Task: estimate the r2SCAN result for CdSr3F8 [#139].
Answer: effective mass of holes in the a–b plane 4.2 m_0 and hole effective mass along c 11 m_0

Task: estimate the r2SCAN result for AuLi4NaO4 [#12].
Answer: hole effective mass along a direction 9° from [101] 1.4 m_0, effective mass of holes in the b direction 2.8 m_0 and hole effective mass along a direction 9° from [10−1] 4.9 m_0

Task: estimate the r²SCAN+U result for Co3NiNa3O8 [#166].
Answer: effective mass of holes in the a–b plane 4.9 m_0 and hole effective mass along c 3.8 m_0

Q: What does r²SCAN+rVV10 give for UHgI6 [#2]?
A: The hole effective mass along a direction 12° from [10−1] is 7.6 m_0, the hole effective mass along a direction 21° from [1−11] is 14 m_0 and the hole effective mass along a direction 10° from [111] is 29 m_0.

Task: estimate the r²SCAN+U result for IrNi2MgO6 [#146].
Answer: effective mass of holes in the a–b plane 4.4 m_0 and hole effective mass along c 1.2 m_0

Q: What does r²SCAN+rVV10 give for Tl3AtBr2 [Immm]?
A: The effective mass of holes in the b direction is 0.18 m_0, the hole effective mass along a is 0.85 m_0 and the hole effective mass along c is 0.87 m_0.

Task: estimate the r2SCAN result for K2CdO10Se2 [#2].
Answer: hole effective mass along a direction 17° from [110] 5.9 m_0, hole effective mass along a direction 20° from [1−10] 7.5 m_0 and hole effective mass at 2° from the c axis 23 m_0

Task: estimate the r2SCAN result for RaPuP2O8 [#15].
Answer: effective hole mass along a direction tilted 3° from the normal to the a–b plane 17 m_0 and effective mass of holes in the b direction 21 m_0